Si0.5Ge0.5(100)-(2×1):H (1 H per dimer atom), reaction Si-H* + Ru(dmbd)(CO)3 → Si-Ru(CO)3(dmbd·H)* (Ru(dmbd)(CO)3 = tricarbonyl(2,3-dimethylbutadiene)ruthenium), 1.22 nm² of surface per supercell / r²SCAN+rVV10 (remark: this method missed its lab check on barriers; one random arrangement of the alloy; the saddle may be that of another motion) / barrier height measured from the adsorbed state 1.42 eV / transition-state energy referenced to the reactants at infinite separation 0.85 eV
α-cristobalite SiO2(101) surface with 4.9 Cl atoms per nm², reaction MoOCl4 → MoOCl3* + Cl* (opening one of the surface's Si-O bonds), 1.63 nm² of surface per supercell / r²SCAN+rVV10 (remark: this method missed its lab check on barriers; a lower path may exist) / barrier height measured from the adsorbed state 3.46 eV / transition-state energy referenced to the reactants at infinite separation 2.97 eV